Calculated properties

Within rev-vdW-DF2, W in place of one Ta atom 0.6 Å below the N-terminated ε-TaN(10-11) surface is found to have a W z-coordinate relative to the top atoms of the clean slab (positive towards vacuum) of -0.64 Å, a displacement Δr of W from its nominal lattice site of 0.09 Å, a W–N NN distance of 1.95 Å, a W–Ta NN distance of 2.82 Å, a partial charge on W from Bader analysis of 1.17 e and a largest shift in a host atom's position of 0.06 Å.

An iron dopant on an aluminum site in rhombohedral lanthanum aluminate (energetically preferred configuration in each charge state) was studied in HSE06 (remark: rough, as the host's stress is far from linear; the supercell may bias an open shell's anisotropy; not checked against measurements), where its lowest eigenvalue of the elastic dipole tensor in charge state -1, with the Fermi level at the VBM (positive for lattice expansion) equals 10.0 eV, its middle of the three eigenvalues of the elastic dipole P, charge state q = -1, Fermi level pinned at the VBM, P > 0 for expansion equals 15.6 eV and its maximum eigenvalue of the elastic dipole tensor P$_{ij}$ for q = -1 and E$_{F}$ = E$_{VBM}$ (positive = expansive) equals 15.6 eV.

Within r2SCAN, an O atom (bonded to 1 In and 2 Ga; 3.08 Å from the defect) at an O vacancy (charge +2; the missing O was bonded to 1 In, 1 Ga and 1 Zn; nearest metals In at 2.1 Å, Zn at 2.3 Å, Ga at 2.6 Å, Ga at 3.7 Å and Ga at 3.9 Å) in amorphous oxide with a metal composition of In:Ga:Zn = 1:2:1 (remark: not checked against measurements; a learned potential made the glass; without the cell's charged background, about 0.2 eV higher per unit of positive charge; with the core hole its sign may differ) is found to have an initial-state contribution to the O 1s binding energy shift from the average over O atoms in the defect-free film of 0.06 eV and an initial-state O 1s core-level binding energy shift relative to the same atom in the defect-free structure of 0.33 eV.

Within RPBE//rev-vdW-DF2, the reaction Zr(C2H5)Cp2Cl* → Zr(C2H4)Cp2Cl* + H* on Al-terminated D023-ZrAl3(110) (remark: this method puts whole depositions too far uphill) is found to have a surface reaction energy ΔE, each adsorbate in its own cell of 0.24 eV.

Within r2SCAN+rVV10, an O atom (bonded to 2 O) of intact adsorbed O3 on clean anatase TiO$_{2}$(101) (θ = 0.86 nm⁻²) is found to have a min. O-O bond distance of 1.23 Å, a longest O–O bond length of 1.29 Å and a height relative to the topmost heavy atom of the surface before adsorption of 1.5 Å.

Within PBEsol, Y-doped Σ9 (221)[1$\bar{1}$0] symmetric tilt grain boundary of fcc Cu (areal solute density 1/0.77 nm⁻²) (remark: the same calculation in r2SCAN missed its lab check) is found to have a ΔE$_{seg}$ for the most stable segregation site, bulk Cu substitutional reference (negative = attractive) of -1.29 eV.

Within ωB97M-V/C-PCM//B3LYP-D4, aqueous-phase rupture of the Si-H bond of the Si model Si(SiH$_{3}$)(OH)$_{2}$-H by HF$_{2}$⁻ accompanied by NH$_{4}$⁺ (explicit solvation by 3 extra waters, 1 molar etchant in preassociated form, associative channel) (remark: this method missed its lab check) is found to have an activation free energy at 25 °C (largest rise from the reactants or any earlier minimum) of 66.9 kJ/mol and a log10(k$_{Eyring}$/s⁻¹) per bond at 25 °C with 1 mol/L pre-associated etchant of 1.1.

B and Y co-doped wurtzite AlN (4.17% and 4.17% of cation sites, respectively) (stress-free, one Al$_{44}$B$_{2}$Y$_{2}$N$_{48}$ SQS, homogeneous ferroelectric reversal along the path through the layered-hexagonal nonpolar reference) was studied in LDA (remark: not checked against measurements), where its energy barrier to polarisation reversal, ΔE$_{b}$ equals 226.2 meV per formula unit and its total energy change on polarization reversal with the dopant configuration frozen equals -4.0 meV per formula unit.

Within r2SCAN+rVV10 with HSE06 band edges, Hf on Al's site in GaAlSb2 [P-4m2] (an ordered alloy) (remark: this method missed its lab check on levels) is found to have a ZPL position for hole capture by a center of charge 0 of 0.83 eV, a lattice relaxation energy for hole capture by the 0 charge state of 0.05 eV and a PL FWHM (300 K, hole capture, initial charge 0) of 0.12 eV.

Within LAK on r2SCAN geometries, an O atom (bonded to 2 Ga and 1 Zn at 1.79 to 2.12 Å) in amorphous gallium-zinc oxide (1:5 Ga:Zn) (quenched, defect-free, sample ID 5) (remark: such values missed their lab check; a learned potential made the glass) is found to have a ¹⁷O NMR quadrupolar coupling parameter C_Q of 4.83 MHz.

the reaction HF* → F* + H* on Ru/Si-terminated CsCl-type RuSi(110) precovered with 10.3 F per nm² (0.97 nm² surface supercell) was studied in harmonic transition-state theory on rev-vdW-DF2 (remark: this method missed its lab check on clean surfaces' barriers; the layer has a lower arrangement that the search missed; the barrier may be too high, as the path starts above the reactants' lowest state; the surface itself rearranges; counts from the reactant's rearranged layer; the top may be too high, as its layer is in a higher form than the reactant's; the search may have missed a lower arrangement of the layer; may include a further rebuilding of the surface; the layer is metastable; a lower path, on which other bonds change too, may exist), where its log10 γ (reaction probability per gas-phase collision with the surface, no blocking by the layer, 300 °C) equals -12.9.

a freestanding (110)-oriented tetragonal HfO$_{2}$ (P42/nmc) thin film with a thickness of 6 cation layers (indexing cell 3.6 Å × 3.6 Å × 5.2 Å, NH$_{3}$ uptake of 2 per 26 Å² per side) was studied in one-shot HSE06 on r2SCAN+rVV10 orbitals and geometries (remark: not checked against measurements; it may have no barrier to the lower form; only metastable), where its surface energy per unit area (mean of both faces, relative to the crystal and free NH3 at 0 K) equals 1.07 J m⁻² and its relative energy ΔE taking the bulk m-phase (P21/c) and isolated NH$_{3}$ at 0 K as zero equals 445.0 meV per cation.

Within PBEsol, a 6-atom Co cluster on Si(111), with one CH3 on each top Si atom (unreacted with the surface) (remark: the same calculation in r2SCAN+rVV10 missed its lab check; may include a change of the surface itself; an atom lies within the surface; the lowest form lies wholly beneath the top layer; a larger cell may hold a lower, longer shape; the flat form isn't level) is found to have an E(heaped or upright) − E(flat-lying) of -0.49 eV.

gaseous Ga(NH2) (name: amidogallium) was studied in binary-encounter-Bethe (BEB) theory on G0W0 levels//ωB97X-D3(BJ) (remark: not checked against measurements), where its incident electron energy at maximum ionization cross section equals 72 eV.

Within RPBE on r2SCAN geometries, an Ta atom dissolved interstitially in amorphous NbN (initially placed in the largest voids and relaxed, averaged over sites) (remark: not checked against measurements; a learned potential made the glass; the glass settled further at some sites) is found to have an insertion energy relative to bulk Ta of 0.26 eV.

The reaction Hf-O + NH3 → Hf-NH2 + H-O of one molecule with one Hf-O bond in HfAl$_{2}$O$_{5}$ glass (one 1.96-Å bond, selected as giving a low product energy, whose attacked Hf carries 6 O and whose leaving O carries 2 Hf set at 139° to the bond, molecule beside it prior to reaction) was studied in r2SCAN+rVV10 (remark: a learned potential made the glass; other bonds change too), where its Hf(attacked)–O(leaving) distance equals 1.96 Å, its internuclear distance r between the attacked hafnium and the nitrogen of the attacking molecule equals 3.50 Å, its r(N_mol···H_transferred) equals 1.02 Å and its distance between the leaving O and the transferred H equals 1.84 Å.

The band of the C-H stretch of CH3 bonded to N (the highest in wavenumber of 3 such; 2 modes per cell) at the reacting site after the step SiMe3* → SiMe2* + Me* (earlier: SiMe3(NMe2) dissociates at its bond to NMe2) on bare Ru(0001) (1.0 nm² cell) was studied in rev-vdW-DF2 (remark: not checked against measurements; the product may have lower forms), where its IR intensity per cell with the field normal to the surface equals 40 km/mol.

The band of the O-H stretch of hydrogen-bonded OH bonded to three Al (one mode per cell) at the reacting site before the step O-H* + HfCl4 → O-HfCl3* + HCl on OH-terminated amorphous Al$_{2}$O$_{3}$ (7.2 OH nm⁻²) (1.1 nm² supercell) was studied in PBEsol (remark: such values missed their lab check in r2SCAN+rVV10; one small patch, and a learned potential made the glass; other bonds also changed, which the equation doesn't show), where its harmonic vibrational wavenumber ν̃ equals 1608 cm^-1.

Within r2SCAN, As on Ga's site near the interface of Al2O3 on cation-terminated In0.5Ga0.5As(001) (9.3 Å into the In0.5Ga0.5As from interface 2, the lower cation-terminated (001) face of In0.5Ga0.5As against Al2O3) (remark: one site in one model; shallow levels aren't counted) is found to have a stable charge state across the In$_{0.5}$Ga$_{0.5}$As band gap of 1 e.

Within r2SCAN+rVV10, Sn-alloyed BaZrO$_{3}$ perovskite with 6 Sn on the Zr sublattice per 8 formula units (single SQS, zero stress, space group P4/mmm) (remark: not checked against measurements) is found to have a Δr$_{max}$(O) from the ideal site of 0.02 Å.

An oxygen–scandium defect pair (O$_\text{C}$–Sc$_\text{Si}$) in 4H-silicon carbide (4H polytype, charge +1, on the C site with 4 Si at 1.88 to 1.90 Å and the Si site with 4 C at 1.88 to 1.89 Å, atom: O with 3 Si at 1.92 to 1.93 Å and 1 Sc at 2.12 Å, part of the defect) was studied in r2SCAN, where its O Bader charge q (ground state) equals -1.66 e.

gas-phase Cu(Me-amd) + Cl -> Cu(CH$_{3}$NC(CH$_{3}$)NCH$_{2}$) + HCl (Me-amd: N,N'-dimethylacetamidinate) was studied in transition-state theory with Eckart tunneling on ωB97M-V//ωB97X-D3(BJ) (remark: not checked against measurements; in ωB97M-V at 300 °C it's limited by collisions, so only an upper bound; overstated, as the saddle lies below the reactants; the pair may be trapped as a complex), where its log10(k$_{∞}$/cm³ molecule⁻¹ s⁻¹) at 100 °C equals -9.4, its log10(k$_{∞}$/cm³ molecule⁻¹ s⁻¹) at 200 °C equals -9.3, its log10(k$_{∞}$/cm³ molecule⁻¹ s⁻¹) at 300 °C equals -9.3 and its log10(k$_{∞}$/cm³ molecule⁻¹ s⁻¹) at 400 °C equals -9.3.

the wet-etch step in which HF and H$_{3}$O⁺ in water jointly break the Sc-O bond of the Sc$_{2}$O$_{3}$ cluster model Sc(OH)$_{2}$(H$_{2}$O)-OSc(OH)$_{2}$(H$_{2}$O) (microsolvated by 3 additional H2O, c(preassociated etchant) = 1 mol/L, entering ligand first adds to the metal center) was studied in ωB97M-V/C-PCM//B3LYP-D4 (remark: this method missed its lab check; the change with temperature is unreliable; the metal has fewer neighbors than in many solids, so may react far more easily than its film; the metal may hold too few waters; ωB97M-V's barriers on metals are below measured ones; forms with a further bridge, which can be much lower, were left out), where its log10(k$_{Eyring}$/s⁻¹) per bond at 80 °C with 1 mol/L pre-associated etchant equals 5.9.

Within PBEsol ΔSCF on r2SCAN+rVV10 geometries, a C atom (bonded to 3 H and N; one of 2 alike) of intact adsorbed SiMe3(NMe2) on adsorbate-free (100) surface of Si$_{0.5}$Ge$_{0.5}$ with p(2×2)-ordered tilted dimers (θ = 0.82 nm⁻²) (remark: its lab check passed, but had no case like this; one random arrangement of the alloy) is found to have a C 1s BE (vs. E$_{vac}$ of the adsorbate-free surface, one-point calibration to experiment) of 290.92 eV.

An O atom (neighbours Zn at 1.91 Å (which has 3 O), Zn at 1.95 Å (4 O), Zn at 2.00 Å (4 O), Zn at 2.07 Å (5 O); 2.73 Å from the defect) at an O vacancy (charge 0; the missing O was bonded to 1 In and 3 Zn; nearest metals In at 1.9 Å, Zn at 2.0 Å, Zn at 2.5 Å, Zn at 2.6 Å and Zn at 3.3 Å) in amorphous indium-zinc oxide (1:2 In:Zn) (broadened by 1 eV, energy scale aligned to the experimental peak of ZnO) was studied in LAK with a full core hole on r2SCAN geometries (remark: not checked against measurements; a learned potential made the glass; the structure isn't a minimum in HSE06; includes a lasting rearrangement of the glass), where its X-ray absorption cross-section σ at O K-edge peak 1 of 3 equals 1.02 Mb, its O K-edge XAS peak cross-section (peak 2 of 3) equals 0.95 Mb and its maximum cross-section of the 3rd of 3 peaks in the O K-edge absorption spectrum equals 0.53 Mb.

Within ωB97X-D3(BJ), the transition state of the gas-phase insertion MoCp2Cl2 + SiH2 → Mo(SiH2Cl)Cp2Cl (via the spin-singlet route) (remark: spin-contaminated) is found to have a Mo-Cl distance (breaking bond) of 2.83 Å, a Mo–Cl Mayer BO (bond being broken) of 0.41, a d(Mo–Si) of the forming bond of 3.26 Å, a Mo–Si Mayer bond order (forming bond) of 0.38, a d(Si–Cl) of the forming bond of 2.21 Å and a Si–Cl Mayer bond order (forming bond) of 0.79.

The 14 non-hydroxyl O atoms (those within 4 Å of the defect) at interstitial H (charge +1; as a hydroxyl; nearest metals Zn at 2.3 Å, Ga at 2.4 Å, Zn at 2.5 Å, Ga at 2.7 Å and Ga at 3.2 Å) in amorphous gallium-zinc oxide (2:1 Ga:Zn) was studied in r2SCAN (remark: not checked against measurements; a learned potential made the glass; includes a lasting rearrangement of the glass; without the cell's charged background, about 0.2 eV higher per unit of positive charge), where its average O 1s XPS binding-energy shift (initial-state approximation, referenced to the same atoms without the defect) equals 0.07 eV.

Within HSE06, Li on B's site in BN [F-43m] is found to have a d$_{min}$(Li–N), q = +1 of 1.78 Å, an off-center displacement of Li (charge state +1) of 0.09 Å, a d$_{min}$(Li–N), q = 0 of 1.72 Å and an off-center displacement of Li (charge state 0) of 0.02 Å.

A carbon–lithium defect pair (C$_\text{O}$–Li$_\text{i}$) in alpha-quartz silica [P3$_{2}$21, no. 154] (net magnetization 2 μB (q = +1), 1 μB (q = 0), metastable geometry for q = +1) was studied in HISS (remark: the pair isn't bound at some charges; such values missed their lab check), where its FWHM at 0 K of the luminescence from electron capture by a centre of charge +1 equals 0.76 eV and its PL FWHM (0 K, hole capture, initial charge 0) equals 0.74 eV.

Within rev-vdW-DF2//r2SCAN+rVV10, the reaction O-H* + O-Zr(NEtMe)3* → (O)2Zr(NEtMe)2* + HNEtMe (later ligand exchange; following O-H* + Zr(NEtMe)4 → O-Zr(NEtMe)3* + HNEtMe; the grafted Zr is bonded to one O and one OH of the surface) on hydroxyl-covered (0001) face of hexagonal La$_{2}$O$_{3}$ with an areal density of 10.0 OH nm⁻² (surface cell area 1.20 nm²) (remark: r2SCAN+rVV10 missed its lab check on barriers) is found to have an activation barrier of 0.28 eV, a reverse activation barrier measured from the adsorbed final state of 0.77 eV and an energetic span of the reaction path, desorption included (largest rise from any state to a later one) of 0.68 eV.

One Cl2 molecule in GeS$_{2}$ glass was studied in rev-vdW-DF2 on r2SCAN+rVV10 geometries (remark: not checked against measurements; a learned potential made the glass; for the intact gas, which may also react with the glass; in some cells the gas reacts beyond the saddle, or the barrier is only a lower bound for its path, or one of the path's saddles is unconfirmed, so the barrier may be too low), where its overall permeation barrier along the optimal minimum-energy path (MEP) through the glass, referenced to the isolated gas species (5-cell median) equals 0.55 eV and its median E$_{a}$ for diffusion (highest transition state on the easiest route through the glass vs. the most stable site, n = 5 cells) equals 1.31 eV.

A C atom (bonded to 2 H, C and Al, and to Zr of the surface) of intact adsorbed AlEt3 on hydroxylated monoclinic ZrO2(-111), with 4.5 bridging OH per nm² (coverage 0.75 per nm²) was studied in PBEsol ΔSCF on r2SCAN+rVV10 geometries (remark: its lab check passed, but had no case like this; a bond of the surface opens), where its C 1s BE (vs. E$_{vac}$ of the adsorbate-free surface, one-point calibration to experiment) equals 288.22 eV.